Simulation summary

Q: What does r²SCAN+rVV10 with HSE06 band edges + a hydrogenic model with r²SCAN's band mass give for a Si_i center in α-SnO (P4/nmm, no. 129) (in the growth that favours it most, with chemical potentials relative to the elements of -3.29 eV for Si) (remark: an unsure finite-size correction; a lower state may be missing; not checked against measurements)?
A: The formation energy E_f of the defect with charge +1 for a Fermi level at the top of the valence band is 4.63 eV and the formation energy E_f of the defect with charge 0 for a Fermi level at the top of the valence band is 4.89 eV.

Task: estimate the DD-r²SCAN result for a Fe_La center in hexagonal La2O3 (net spin 5 μB at charge +4 and 4 μB at charge +3) (remark: the same atoms are lower as another defect; may be a broken-symmetry spin state).
Answer: ΔQ (+4/+3) 2.87 amu^½ Å and maximum ionic displacement between the +4 and +3 charge states 0.37 Å

Task: estimate the DD-PBE0 on HSE06 geometries result for F on O's site next to Mg on Hf's site in HfZrO4 (Pc) (polar orthorhombic phase, Hf and Zr in alternate (001) planes, charge 0, spin 1/2, on the O site with 1 Hf and 2 Zr at a mean 2.11 Å, about C1 symmetry, nucleus: F with 2 Zr at 2.11 to 2.25 Å and 1 Mg at 2.28 Å, part of the defect, 3.03 Å from the atom with the most spin) (remark: this charge is never the stable one).
Answer: ¹⁹F isotropic hyperfine interaction A_iso -1.36 MHz, anisotropic ¹⁹F hyperfine constant b (A∥ = a + 2b) 4.23 MHz and local spin population from Voronoi analysis 0.001 electrons

Task: estimate the DFT (r2SCAN) result for interstitial Na near the interface of SiO2 on Si3N4 (1.6 Å into the amorphous SiO2 from interface 2, bonded to 3 O at charge +1) (remark: one site in one model; shallow levels aren't counted).
Answer: lowest-formation-energy charge state across the whole amorphous Si3N4 band gap 1 e

Q: What does hybrid DFT (HSE06) give for a H_i center in c-BAs (net spin 1 μB at charge 0 and 0 μB at charge -1, in a metastable form at charge 0) (remark: such values missed their lab check)?
A: The energy released on relaxing charge state 0 from the equilibrium geometry of charge state -1 to its own is 0.22 eV, the HR factor, q = 0, starting at the q = -1 geometry is 7.8, the effective harmonic phonon energy of the q = 0 potential energy curve in the 0/-1 configuration coordinate diagram is 29 meV, the energy released on relaxing charge state -1 from the equilibrium geometry of charge state 0 to its own is 0.47 eV, the HR factor, q = -1, starting at the q = 0 geometry is 13 and the effective harmonic phonon energy of the q = -1 potential energy curve in the 0/-1 configuration coordinate diagram is 36 meV.

Q: What does optB88-vdW on rev-vdW-DF2 geometries give for an ordered monolayer of the carboxylic acid C13H23F3O2 (R-COOH → RCOO* + ½ H2, R = 12,12,12-trifluorododecyl) on adsorbate-free Al(111) surface (remark: not checked against measurements; a thicker slab binds a little more weakly; a small difference, which magnifies errors)?
A: The energy change per molecule added on taking the packing density from 3.63 to 4.15 per nm² (negative if energy is released) is -3.4 eV and the energy change per molecule added on taking the packing density from 4.15 to 4.84 per nm² (negative if energy is released) is -3.1 eV.

Q: What does r²SCAN+rVV10 with HSE06 band edges give for a K_Pb center in galena (PbS) (with the pure elements as reservoirs) (remark: not checked against measurements)?
A: The formation energy with the Fermi level at midgap is -1.43 eV and the stable charge state q at midgap E_F is -1 e.

Q: What does RPBE-D3//r²SCAN+rVV10 give for MoF6 adsorbed on bare β-Si3N4(0001) (coverage 0.67 per nm², reacted: split into MoF3 (on N) and 3 × F (on Si), 3 Mo-F bonds opened) (remark: not checked against measurements; the surface is metastable, as it has a lower form; other products may be lower)?
A: The adsorption energy of the reacted state relative to the gas-phase molecule (negative if exothermic) is -6.48 eV.

Task: estimate the r²SCAN-D4/SMD//B3LYP-D4 result for H3O⁺-assisted Ge–O cleavage by aqueous HF in Ge(OH)F2-OSiH3 (a cluster model of oxidized SiGe) (3 further explicit waters, etchant at 1 mol/L, its parts already together, associative path) (remark: this method missed its lab check; in ωB97M-V/SMD it lies below a neighboring minimum, so is no barrier from that side).
Answer: activation free energy ΔG‡ from the isolated reactants to TS1 at 25 °C (H transfer with formation of the Ge-F bond) 23.1 kJ mol⁻¹ and Gibbs free energy of TS3 (2 H transfers) relative to the separated reactants at 25 °C -20.5 kJ mol⁻¹

Q: What does r²SCAN+rVV10 give for the reaction InMe3 → InMe2* + Me* (dissociative adsorption) on clean cobalt (0001) surface (0.84 nm² cell)?
A: The difference in zero-point energy between the product and the separated reactants (product minus reactants) is 0.00 eV.

Q: What does r²SCAN on HSE06 geometries give for C on N's site next to interstitial H in h-BN (P63/mmc) (at the measured lattice, charge -1, spin 1/2, about C3v symmetry, nucleus: B with 3 N at 1.48 Å and 1 H at 1.55 Å, 1.55 Å from the atom with the most spin) (remark: this charge is never the stable one; in a test radical the isotropic part was over 25% off the all-electron value)?
A: The isotropic component of the boron-11 hyperfine interaction is 92.3 MHz and the b(¹¹B) (A∥ = a + 2b) is 22.3 MHz.

Task: estimate the ωB97M-V/SMD//B3LYP-D4 result for the reaction of Si(NH2)F2-NHSiH3 (Si3N4 cluster model) with two HF in water to break the Si–N bond (3 further explicit waters, etchant at 1 mol/L, its parts already together, associative path) (remark: this method missed its lab check; no saddle was found, so a constrained structure stands in for it).
Answer: electronic energy of the fourth transition state (Si–N bond breaking) with respect to the isolated reactants -138.5 kJ mol⁻¹

Task: estimate the DFT (r2SCAN) result for a Zn_In center in cubic InAl3As4 (indium aluminum arsenide) (P-43m, no. 215) (an ordered alloy).
Answer: Q_Bader(Zn), q = -1 0.59 e

Task: estimate the r²SCAN+rVV10 result for Os_1 on clean InP(110) (remark: this method missed its lab check on metal adatoms; a lower site may have been missed; the adatom is metastable, as it's lower once it enters or rearranges the surface).
Answer: adatom binding energy relative to the free atom (negative = bound) -3.944 eV

Q: What does r²SCAN+rVV10 give for the band of the antisymmetric Hf-O stretch of O bonded to four Hf (one mode per cell) at the reacting site after the step HfCl3* → HfCl2* + Cl* (earlier: HfCl4 dissociates at its bond to Cl) on bare monoclinic HfO2(-111) (1.3 nm² cell) (remark: not checked against measurements; the product may have lower forms; less sure, as it couples to atoms that were held)?
A: The I_IR per cell (E ⊥ surface) is 21 km/mol.

Task: estimate the DFT (r2SCAN) result for Tm-doped, O-deficient tetragonal HfO2 (P42/nmc) with Tm on 6.25% of cation sites and compensating vacancies on 1.56% of O sites (stress-free, one quasi-random Hf30Tm2O63 cell) (remark: not checked against measurements; the tetragonal cell is distorted, and is tetragonal only on average).
Answer: ε_∞ (mean) 4.66

Task: estimate the optB86b-vdW on r²SCAN geometries result for vacancy-assisted cadmium migration in cubic ZrC (zirconium carbide) (Fm-3m, no. 225) (on C's site, paired with a vacancy of C, rich limits set by the pure elements or spontaneous vacancies, ignoring other compounds) (remark: the same calculation in r2SCAN missed its lab check; diffusion in real samples may be far faster).
Answer: Q with thermal equilibrium vacancies (Zr-rich limit) 3.24 eV and Q with thermal equilibrium vacancies (C-rich limit) 4.43 eV

Task: estimate the PBEsol ΔSCF on r²SCAN+rVV10 geometries result for a Cl atom (in CH3AlClO3; bonded to Al; accepting 2 H bonds from O) of the adsorbed product of the step O-AlMeCl* + O3 → O-AlCl(CH2-OOOH)* (earlier: AlMe2Cl monomer binds at O-H and loses Me as CH4) on hydroxylated α-Al2O3(0001), with 15.3 bridging OH per nm² (coverage 0.73 per nm²) (remark: not checked against measurements; the product may have lower forms).
Answer: core-level Cl 2p3/2 binding-energy shift relative to Cl bonded to Al in gaseous AlMe2Cl -3.00 eV

Task: estimate the binary-encounter-Bethe (BEB) theory on G0W0 levels//ωB97X-D3(BJ) result for gaseous GeH3(NHMe) (name: (methylamino)germane) (remark: not checked against measurements).
Answer: Maxwellian electron-impact ionization rate coefficient at T_e = 2 eV 2.8e-16 m³/s, Maxwellian electron-impact ionization rate coefficient at T_e = 3 eV 2.2e-15 m³/s, Maxwellian electron-impact ionization rate coefficient at T_e = 5 eV 1.5e-14 m³/s and Maxwellian electron-impact ionization rate coefficient at T_e = 10 eV 7.5e-14 m³/s

Q: What does harmonic transition-state theory on r²SCAN+rVV10//rev-vdW-DF2 give for the dissociation of adsorbed RuO3(OH) into adsorbed RuO4 and H on Ru(10-11) (remark: the same calculation in rev-vdW-DF2 missed its lab check on barriers; a bond is so stretched that an adsorbate may be little more than its pieces; the barrier may be far too high, as the path may not begin at the reactant's lowest pose)?
A: The log10 k_f(200 °C) in s⁻¹ is 1.2, the log10 k_f(300 °C) in s⁻¹ is 3.3 and the log10 k_f(400 °C) in s⁻¹ is 4.7.

Task: estimate the harmonic transition-state theory on r²SCAN+rVV10//rev-vdW-DF2 result for the reaction IrCp(CO)2* → IrCp(CO)* + CO* on Ir(111) precovered with 1.9 (Cp) per nm² (1.61 nm² cell) (remark: the same calculation in rev-vdW-DF2 missed its lab check on clean surfaces' barriers; an adsorbate's ring lies on the surface, and has nearly left its metal; the layer has a lower arrangement that the search missed; may be too fast, as any rise to the separated fragments isn't counted).
Answer: log10 k_f(200 °C) in s⁻¹ 12.6, log10 k_f(300 °C) in s⁻¹ 12.9 and log10 k_f(400 °C) in s⁻¹ 13.1

Q: What does r²SCAN+rVV10 give for fluorinated anatase TiO2(101), with 5.2 terminal F and 5.2 bridging F per nm², after adsorbing 3.4 HF per nm² (1.16 nm² cell) (remark: a rebuilt layer, which a real surface needn't reach)?
A: The Bader charge state (average net charge) of newly added H attached to 1 O is 0.67 e and the mean H-O bond length for added hydrogen bonded to 1 O is 0.983 Å.

Q: What does DFT (r2SCAN) give for tetragonal (P42/nmc) ZrO2 with Y on 6.25% of the cation sites and W on 3.12% of the cation sites (stress-free, one quasi-random Zr29Y2WO64 cell) (remark: the same calculation in r2SCAN+rVV10 missed its lab check)?
A: The energy difference from the polar Pca2_1 phase, E − E(Pca2_1) is 11.2 meV per formula unit.

Task: estimate the rev-vdW-DF2 result for the reaction SiH4* → SiH3* + H* on Si-terminated NiSi2(111) precovered with 5.2 CH2CHCH2 per nm² (1.15 nm² cell) (remark: the layer has a lower arrangement that the search missed; the surface itself rearranges; the search may have missed a lower arrangement of the layer).
Answer: stretched Si-H bond length in the TS geometry (bond breaking) 1.71 Å, imaginary frequency of the transition state (magnitude, rigid slab) 606 cm-1, Q_ads^TS (Bader, net) -0.14 e and zero-point energy correction to the forward activation energy -0.05 eV

Task: estimate the ωB97M-V/SMD//B3LYP-D4 result for the aqueous cleavage of the Si-O bond of SiF3-OGa(OH)2(H2O) (a cluster model of a silicate of Ga) by F⁻ (3 further explicit waters, etchant at 1 mol/L, associative path) (remark: this method missed its lab check; includes the metal's uptake of water; the metal may hold too few waters; forms with a further bridge, which can be much lower, were left out).
Answer: electronic energy of INT3 (adduct) relative to the separated reactants -132.1 kJ mol⁻¹, relative electronic energy of the H-transfer transition state TS4 (separated reactants as zero) -99.4 kJ mol⁻¹, electronic energy of the fourth intermediate (an adduct) with respect to the isolated reactants -120.2 kJ mol⁻¹, relative electronic energy of the Si–O bond-breaking transition state TS5 (separated reactants as zero) -91.6 kJ mol⁻¹ and electronic energy change from the isolated reactants to the product complex -106.5 kJ mol⁻¹

Task: estimate the hybrid DFT (HSE06) result for a Cr_i center in 3C-SiC (charge +1, 5 unpaired electrons).
Answer: Cr self-force constant (same in all directions) 26.1 eV/Å²

Task: estimate the RPBE//rev-vdW-DF2 result for surface reaction SiH3CH3* → CH3* + SiH3* over Si-terminated tetragonal MoSi2(112) pre-covered by 16.9 Si atoms per square nanometre (1.24 nm² cell) (remark: the layer has a lower arrangement that the search missed; the surface itself rearranges; counts from the reactant's rearranged layer; the top may be too high, as its layer is in a higher form than the reactant's).
Answer: energy of the activated complex relative to the reactant in the gas phase 1.73 eV

Q: What does DD-r²SCAN give for Os on Zn's site in wurtzite ZnO (P63mc) (net spin 1 μB at charge +3 and 0 μB at charge +2)?
A: The ΔQ (+3/+2) is 2.38 amu^½ Å and the maximum ionic displacement between the +3 and +2 charge states is 0.14 Å.

Q: What does DFT-PBEsol give for the band of the Si-O stretch of OH bonded to Si (the higher in wavenumber of 2 such; one mode per cell) at the reacting site before the step O-H* + HfCl4 → O-HfCl3* + HCl on OH-modified Si(111) with one Si–OH bond at every surface Si atom (1.2 nm² cell) (remark: an idealized termination)?
A: The average length of the bonds undergoing the stretching vibration is 1.680 Å.

Task: estimate the DFT (r2SCAN) result for Ir on Al's site in GaAl7N8 (Cm) (an ordered alloy, on the 4b site with 4 N neighbours at a mean 1.89 Å) (remark: the spin is unsure).
Answer: on-site magnetic moment of Ir in the 0 charge state, integrated over the PAW sphere 1.16 Bohr magnetons, on-site magnetic moment of Ir in the -1 charge state, integrated over the PAW sphere 1.80 Bohr magnetons and on-site magnetic moment of Ir in the -3 charge state, integrated over the PAW sphere 0.58 Bohr magnetons

Q: What does r²SCAN+rVV10 give for a wurtzite-phase Al0.86Sc0.14N(0001) layer between two iridium (111) contacts held at the same potential (8 cation planes thick, ordered alloy with zigzag chains of the rarer cation, fcc Ir strained to fit the film, abrupt single-domain model, planes counted from the interface that the polarization points away from) (remark: not checked against measurements)?
A: The electronic density of states D(E_F) in cation layer 1 is 0.022 per eV per cation, the electronic density of states D(E_F) in cation layer 2 is 0.0018 per eV per cation, the electronic density of states D(E_F) in cation layer 3 is 0.00029 per eV per cation, the electronic density of states D(E_F) in cation layer 4 is 4.3e-05 per eV per cation, the electronic density of states D(E_F) in cation layer 5 is 0.00011 per eV per cation and the electronic density of states D(E_F) in cation layer 6 is 0.00061 per eV per cation.

Task: estimate the r²SCAN on HSE06 geometries result for a Mn_Ga-V_N pair in alpha-GaN (charge +2, spin 3/2, about Cs symmetry, nucleus: Ga with 3 N at 1.89 Å, 3.45 Å from the atom with the most spin) (remark: may be spin-contaminated; the isotropic part lacks core polarization; in a test radical the isotropic part was over 25% off the all-electron value).
Answer: A_iso(⁶⁹Ga) -4.52 MHz and b(⁶⁹Ga) (axial hf term, A∥ = a + 2b) -7.13 MHz